DFT results

Task: estimate the LDA result for RbCu₃S₂ [No. 12].
Answer: formation energy from the elements -0.59 eV per atom